Computed values

| crystal | symmetry | case | theory | shortest H-Si interatomic distance [Å] | shortest H-Ni interatomic distance [Å] | distance from H to the nearest ideal Si lattice site [Å] |
|---|---|---|---|---|---|---|
| NiSi2 | Fm-3m, cubic | interstitial H atom (H_i), lowest-energy site, H coordinated by 8 Si and 6 Ni | DFT-r2SCAN | 2.28 | 2.74 | 2.33 |